First-principles data

| Compound | Symmetry | System | Functional | Remark | Formation energy [eV] |
|---|---|---|---|---|---|
| InAlS3 | P63/mmc | neutral Li interstitial, 30-atom cell, from the pure elements | r2SCAN meta-GGA | doubtful: it includes the strain energy of another functional's geometry | -0.08 |